A surface Hf atom (bonded to 6 O, and to Br of the adsorbate; 3.1 Å below the adsorbate-free surface's top heavy atom) beside reacted SiBr4 (split into Br3Si (on O) and Br (on Hf)) on amorphous HfO₂ with 6.7 OH groups/nm² (adsorption density 0.84 nm⁻²) was studied in HSE06 ΔSCF on r2SCAN+rVV10 geometries (remark: its lab check passed, but had no case like this; one small patch, and a learned potential made the glass; other products may be lower; less sure for a transition metal in a compound), where its binding energy offset of the hafnium 4f7/2 photoemission peak from the substrate's own peak equals 0.58 eV.